* aqueous conversion of [FeF3(H2O)3] (octahedral, sextet) to [FeF3(H2O)2] (trigonal bipyramidal, sextet), water gained or lost referenced to the liquid: PBE0-D3(BJ)/SMD//B3LYP-D4 with no outer waters (remark: not checked against measurements) standard Gibbs energy change at 25 °C 3.5 kJ/mol
* aqueous conversion of [MoO2(H2PO4)(OH)(H2O)2] (distorted octahedral, singlet, ligand bound by 1 phosphoryl O, protonated at phosphoryl O ×2) to [MoO2(H2PO4)(OH)(H2O)] (octahedral, singlet, ligand bound by 2 phosphoryl O, protonated at phosphoryl O ×2), balanced by liquid water; ligand, in any protonation state: phosphate: ωB97M-V/SMD//B3LYP-D4 with no outer waters (remark: not checked against measurements) standard Gibbs energy change at 25 °C 2.3 kJ/mol
* aqueous conversion of [Zn(C2H3O2)(OH)(H2O)3] (trigonal bipyramidal, singlet, ligand bound by 1 carboxyl O) to [Zn(C2H3O2)(OH)(H2O)4] (octahedral, singlet, ligand bound by 1 carboxyl O), balanced by liquid water; ligand, in any protonation state: acetate: ωB97M-V/SMD//B3LYP-D4 with 12 explicit outer waters and a learned potential's vibrations (remark: not checked against measurements; unsure by about 10 kJ/mol) standard Gibbs energy change at 25 °C 8.0 kJ/mol
* aqueous conversion of [Zn(C10H12N2O8)]²⁻ (distorted octahedral, singlet, ligand bound by 2 amine N and 4 carboxyl O) to [Zn(C10H12N2O8)(H2O)]²⁻ (octahedral, singlet, ligand bound by 2 amine N and 3 carboxyl O), balanced by liquid water; ligand, in any protonation state: ethylenediaminetetraacetate: LC-ωPBE-D3(BJ)/SMD//B3LYP-D4 with no outer waters (remark: not checked against measurements) standard Gibbs energy change at 25 °C 20.5 kJ/mol